The reaction O-Hf(MeCp)2(OMe)* + H2O → O-Hf(MeCp)2(OH)* + MeOH (co-reactant's ligand exchange; following O-H* + Hf(MeCp)2Me(OMe) → O-Hf(MeCp)2(OMe)* + CH4; the grafted Hf is bonded to one O of the surface) on α-cristobalite SiO2(101) with single silanols (one OH per surface Si) at 4.9 per nm² (A = 1.63 nm² per surface cell) was studied in r2SCAN+rVV10, where its lower bound on the size of the imaginary frequency along the reaction coordinate at the TS equals 407 cm-1.